DFT results

DFT-r2SCAN predicts that La4O3 (I4/mmm, No. 139) (ε_biax = -1% in the (001) plane) has a density of states within about 0.2 eV of the Fermi level of 0.612 states/eV per atom, an energy relative to the unstrained cell of 2.349 meV/atom and a mean in-plane stress, positive in tension of -2.028 GPa.
DFT (LDA) predicts that BaAu2GeS2Se2 (P21212, No. 18) has a calculated smallest direct gap of 0.795 eV.
DFT (LDA) gives CdGaSbSe (R3m, No. 160) (remark: doubtful: the result may owe much to the strain of another method's geometry) a calculated band gap of 0.0 eV.
DFT-r2SCAN predicts that ScIn2Al2N5 (R3m) (R3m order with 10% unlike pairs) has an energy relative to the R3m order with 20% unlike pairs of -3.428 meV/atom.